Benchmark for MnO2 (I4/m)

Band gap
- measured: 1.3 eV (α)
- calculated, r²SCAN+U: 1.87 eV
- calculated, G0W0 from HSE06: 3.22 eV
- calculated, r²SCAN+rVV10: 1.43 eV
- calculated, r²SCANh: 2.61 eV
- calculated, r²SCAN+U+rVV10: 1.89 eV
- calculated, PBEsol with ACBN0's U's: 1.63 eV
- calculated, r2SCAN: 1.42 eV
- calculated, HSE06: 3.06 eV

Néel temperature
- measured: 24.5 K (α, bulk)
- calculated, r²SCAN+U: 106 K